formula  space group  case  functional  remark  result
Li2Au3Cl6  C2/m  at a pressure of 4.5 GPa  GGA-PBE  -  cell length b 6.592 Å; mass density 6.130 g cm⁻³; ΔV/V_0 -18.94 %
Hg4PbSiP4  Amm2  at a pressure of 1 GPa  GGA-PBEsol  -  cell length b 3.198 Å; mass density 8.555 g cm⁻³; avg. NN distance r_NN 2.466 Å; minimum distance from P to its nearest neighbors 2.160 Å; first-shell P bond distance (max.) 2.160 Å; ΔV/V_0 -2.737 %
HgPNI2  Amm2  -  rev-vdW-DF2  doubtful  cell length b 11.05 Å
GaB3N2Sb2  Pmm2  -  rVV10  doubtful  cell length b 6.254 Å